First-principles data

phosphorus at the coincidence interface joining Mo(110) to a graphene bilayer, 1.12 nm² per solute atom, 16:22 coincidence of surface unit cells, 6.2° in-plane rotation, strain in graphene of -0.1% and -2.6% by RPBE+D4 (remark: the same calculation in r2SCAN missed its lab check; an idealized interface, with no sites tried inside the graphene; its dispersion energy is unsure; its electronic state is unsure) -> Δ(2γ_int) per solute atom in the Rice-Wang model, solute on the Mo fracture surface (negative = embrittling) -0.14 eV
AlN, Va(Al)–Sc(Al) pair, total magnetic moment 3 μB for q = 0 and 2 μB for q = -1 by DD-r²SCAN (remark: the spin is unsure; such values missed their lab check) -> vertical emission energy for recombination of a conduction band electron with the defect in charge state 0 3.51 eV, vertical defect-to-conduction-band transition energy, initial charge -1 5.04 eV, vertical photoluminescence energy for hole capture at charge -1 1.61 eV, vertical optical ionization energy, hole to the valence band, initial charge state 0 3.14 eV
β-Si3N4, Se(N), N site at Wyckoff 2c (3-fold axis), q = -1, without phonon–carrier scattering, orientational average by HSE06 (partly with r²SCAN force constants) + T-matrix and Boltzmann transport (remark: the same calculation in r2SCAN missed its lab check on dopants that give free carriers; the defect's scattering is probably a little low; may not be converged in the phonon mesh; this method makes the pure crystal's conductivity far too high) -> lattice thermal conductivity κL (300 K, 1e17 defects/cm³) 203 W m-1 K-1, κL at 300 K with 1 × 10¹⁸ defects/cm³ 196 W m-1 K-1, κL at 300 K with 1 × 10¹⁹ defects/cm³ 154 W m-1 K-1, lattice heat conductivity for 1 × 10²⁰ defects per cubic centimetre at 300 K 73.6 W m-1 K-1
monoclinic GaAl7N8 in Cm, No. 8, B(Ga), chemically ordered alloy by hybrid DFT (HSE06) -> zero-phonon energy for electron capture at a centre of charge +1 4.74 eV, relaxation energy for electron capture in charge state +1 1.42 eV, mean energy of the phonons coupled to electron capture by a center of charge +1 60 meV, lower-bound Huang-Rhys factor for capture of an electron by the defect with charge +1 23.8, classical CC-diagram barrier to nonradiative electron trapping by a defect of charge +1 1.95 eV, peak emission energy Eem for electron capture at charge +1 (if radiative) 3.32 eV